Computed values

| Formula | Functional | Remark | Harmonic free energy of adsorption at 10 Pa and 200 °C [eV] | Harmonic free energy of adsorption at 10 Pa and 300 °C [eV] | Harmonic free energy of adsorption at 10 Pa and 400 °C [eV] |
|---|---|---|---|---|---|
| Co(0001) with adsorbed CH₄ | optB88-vdW//rev-vdW-DF2 | the same calculation in rev-vdW-DF2 missed its lab check on binding energies | 0.63 | 0.78 | 0.93 |
| adsorbed SiO on the Ru/Si-terminated (110) surface of CsCl-type RuSi | rev-vdW-DF2 | this method missed its lab check on binding energies; a pose that displaces a surface atom is lower | -0.83 | -0.60 | -0.38 |